Computed values

anatase TiO2 (I41/amd), vanadium (V, which isn't a vacancy) on Ti's site, charge -1, spin 1, about C2v symmetry, nucleus: O with 2 Ti at 1.88 to 1.89 Å and 1 V at 2.07 Å, 2.07 Å from the atom with the most spin / DFT-HSE06 / principal component of A(¹⁷O) with the smallest absolute value -1.42 MHz / intermediate-magnitude principal value of the ¹⁷O hyperfine tensor 2.48 MHz / ¹⁷O HFC principal value Aii (greatest in magnitude) 2.95 MHz / core-polarization contribution to the ¹⁷O isotropic hyperfine coupling constant -0.01 MHz
monoclinic hafnium(IV) oxide (#14), point defect Rh_Hf, charge 0, spin 1/2, about C1 symmetry, nucleus: O with 3 Hf at 2.15 to 2.30 Å and 1 Rh at 2.17 Å, 2.17 Å from the atom with the most spin / DFT-HSE06 / principal component of A(¹⁷O) with the smallest absolute value -2.95 MHz / intermediate-magnitude principal value of the ¹⁷O hyperfine tensor -3.75 MHz / ¹⁷O HFC principal value Aii (greatest in magnitude) -10.4 MHz / core-polarization contribution to the ¹⁷O isotropic hyperfine coupling constant 0.92 MHz
tetragonal germanium(IV) oxide, point defect Co_Ge, charge -2, spin 3/2, about D2h symmetry, nucleus: O with 2 Ge at 1.81 Å and 1 Co at 2.01 Å, 2.01 Å from the atom with the most spin, mean of 2 alike / DFT-HSE06 / principal component of A(¹⁷O) with the smallest absolute value -18.9 MHz / intermediate-magnitude principal value of the ¹⁷O hyperfine tensor -20.9 MHz / ¹⁷O HFC principal value Aii (greatest in magnitude) -25.7 MHz / core-polarization contribution to the ¹⁷O isotropic hyperfine coupling constant 1.25 MHz
corundum (aluminum(III) oxide), Mg_Al-Mg_Al pair, charge 0, spin 1, about Ci symmetry, nucleus: O with 2 Al at 1.84 to 1.96 Å and 2 Mg at 2.01 to 2.25 Å, with the most spin, mean of 2 alike / DFT-HSE06 / principal component of A(¹⁷O) with the smallest absolute value 34.6 MHz / intermediate-magnitude principal value of the ¹⁷O hyperfine tensor 34.9 MHz / ¹⁷O HFC principal value Aii (greatest in magnitude) -134 MHz / core-polarization contribution to the ¹⁷O isotropic hyperfine coupling constant 47.1 MHz
beta-gallium sesquioxide (#12), Mg_Ga-Ga_i pair, charge +1, spin 1/2, on the Ga site with 6 O at a mean 2.00 Å, about C1 symmetry, nucleus: O with 4 Ga at 1.90 to 2.11 Å, 1.91 Å from the atom with the most spin / DFT-HSE06 (remark: this charge is never the stable one) / principal component of A(¹⁷O) with the smallest absolute value -68.6 MHz / intermediate-magnitude principal value of the ¹⁷O hyperfine tensor -68.8 MHz / ¹⁷O HFC principal value Aii (greatest in magnitude) -97.9 MHz / core-polarization contribution to the ¹⁷O isotropic hyperfine coupling constant 6.79 MHz
ordered Hf0.5Zr0.5O2 (#7), Ga_Hf-W_Hf pair, polar orthorhombic phase, Hf and Zr in alternate (001) planes, charge 0, spin 1/2, about C1 symmetry, nucleus: O with 1 Ga at 2.07 Å, 2 Zr at 2.17 to 2.32 Å and 1 W at 2.21 Å, 2.21 Å from the atom with the most spin / DFT-HSE06 / principal component of A(¹⁷O) with the smallest absolute value 1.77 MHz / intermediate-magnitude principal value of the ¹⁷O hyperfine tensor 3.33 MHz / ¹⁷O HFC principal value Aii (greatest in magnitude) -9.59 MHz / core-polarization contribution to the ¹⁷O isotropic hyperfine coupling constant 2.09 MHz
magnesium monoxide (MgO) (#225), Ti_Mg-V_Mg pair, charge +1, spin 1/2, about Cs symmetry, nucleus: O with 6 Mg at 2.08 to 2.15 Å, 2.96 Å from the atom with the most spin / DFT-HSE06 (remark: HSE06, which gave the structure, may spread the hole too far) / principal component of A(¹⁷O) with the smallest absolute value 2.44 MHz / intermediate-magnitude principal value of the ¹⁷O hyperfine tensor 2.47 MHz / ¹⁷O HFC principal value Aii (greatest in magnitude) -8.67 MHz / core-polarization contribution to the ¹⁷O isotropic hyperfine coupling constant 2.89 MHz
monoclinic zirconium(IV) oxide, Ti_Zr-V_O pair, charge 0, spin 1, on the O site with 3 Zr at a mean 2.09 Å, about C1 symmetry, nucleus: O with 4 Zr at 2.13 to 2.36 Å, 4.38 Å from the atom with the most spin / DFT-HSE06 / principal component of A(¹⁷O) with the smallest absolute value -0.90 MHz / intermediate-magnitude principal value of the ¹⁷O hyperfine tensor -1.11 MHz / ¹⁷O HFC principal value Aii (greatest in magnitude) -6.12 MHz / core-polarization contribution to the ¹⁷O isotropic hyperfine coupling constant 0.84 MHz
tetragonal SrTiO3 (I4/mcm), Al on Ti's site next to interstitial H, charge +1, spin 1/2, about C1 symmetry, nucleus: O with 1 Al at 1.89 Å, 1 Ti at 2.17 Å and 2 Sr at 2.67 to 2.81 Å, with the most spin / DFT-HSE06 (remark: some of the distortion may be the host's own) / principal component of A(¹⁷O) with the smallest absolute value 34.0 MHz / intermediate-magnitude principal value of the ¹⁷O hyperfine tensor 34.6 MHz / ¹⁷O HFC principal value Aii (greatest in magnitude) -210 MHz / core-polarization contribution to the ¹⁷O isotropic hyperfine coupling constant 69.9 MHz
α-quartz silicon(IV) oxide (#154), Hf_Si-Cu_i pair, charge 0, spin 1/2, about C1 symmetry, nucleus: O with 2 Si at 1.63 to 1.64 Å and 1 Cu at 2.14 Å, 2.14 Å from the atom with the most spin / DFT-HSE06 (remark: this charge is never the stable one) / principal component of A(¹⁷O) with the smallest absolute value -25.2 MHz / intermediate-magnitude principal value of the ¹⁷O hyperfine tensor -25.3 MHz / ¹⁷O HFC principal value Aii (greatest in magnitude) -31.9 MHz / core-polarization contribution to the ¹⁷O isotropic hyperfine coupling constant 1.13 MHz
wurtzite zinc monoxide (#186), N_O-S_O pair, charge 0, spin 1/2, about Cs symmetry, nucleus: O with 4 Zn at 1.97 to 1.99 Å, 3.13 Å from the atom with the most spin, mean of 2 alike / DFT-HSE06 / principal component of A(¹⁷O) with the smallest absolute value -4.53 MHz / intermediate-magnitude principal value of the ¹⁷O hyperfine tensor -4.63 MHz / ¹⁷O HFC principal value Aii (greatest in magnitude) -19.3 MHz / core-polarization contribution to the ¹⁷O isotropic hyperfine coupling constant 4.02 MHz
sinoite (disilicon dinitride oxide), Al_Si-O_N pair, charge +1, spin 1/2, about C1 symmetry, nucleus: O with 2 Si at 1.60 to 1.64 Å, 2.65 Å from the atom with the most spin / DFT-HSE06 / principal component of A(¹⁷O) with the smallest absolute value -5.83 MHz / intermediate-magnitude principal value of the ¹⁷O hyperfine tensor -5.85 MHz / ¹⁷O HFC principal value Aii (greatest in magnitude) -21.1 MHz / core-polarization contribution to the ¹⁷O isotropic hyperfine coupling constant 3.88 MHz
tetragonal rutile tin(IV) oxide, point defect Y_Sn, charge +1, spin 1, about C2v symmetry, nucleus: O with 2 Sn at 2.16 Å and 1 Y at 2.40 Å, with the most spin, mean of 2 alike / DFT-HSE06 / principal component of A(¹⁷O) with the smallest absolute value 39.3 MHz / intermediate-magnitude principal value of the ¹⁷O hyperfine tensor 40.7 MHz / ¹⁷O HFC principal value Aii (greatest in magnitude) -156 MHz / core-polarization contribution to the ¹⁷O isotropic hyperfine coupling constant 56.0 MHz
hexagonal lanthanum sesquioxide (#164), Zr_La-V_O pair, charge -2, spin 3/2, on the O site with 4 La at a mean 2.39 Å, about C3v symmetry, nucleus: O with 1 Zr at 2.06 Å and 3 La at 2.41 to 2.61 Å, 2.61 Å from the atom with the most spin, mean of 3 alike / DFT-HSE06 / principal component of A(¹⁷O) with the smallest absolute value 0.80 MHz / intermediate-magnitude principal value of the ¹⁷O hyperfine tensor -1.76 MHz / ¹⁷O HFC principal value Aii (greatest in magnitude) -4.07 MHz / core-polarization contribution to the ¹⁷O isotropic hyperfine coupling constant 1.62 MHz
hafnium(IV) silicate (HfSiO4) (#141), N_O-Ti_Hf pair, charge 0, spin 1/2, about Cs symmetry, nucleus: O with 1 Si at 1.64 Å, 1 Ti at 2.02 Å and 1 Hf at 2.30 Å, 2.91 Å from the atom with the most spin, mean of 2 alike / DFT-HSE06 / principal component of A(¹⁷O) with the smallest absolute value -1.06 MHz / intermediate-magnitude principal value of the ¹⁷O hyperfine tensor -1.28 MHz / ¹⁷O HFC principal value Aii (greatest in magnitude) -8.88 MHz / core-polarization contribution to the ¹⁷O isotropic hyperfine coupling constant 1.96 MHz